{"formula": "Pb3Sn3Se2Te4", "sg": "C2/m", "xc": "DFT (r2SCAN)", "calculated Eg (direct) [eV]": 0.354}
{"formula": "LuNbO4", "sg": "Pban", "xc": "DFT (r2SCAN)", "formation energy [eV atom⁻¹]": -3.42}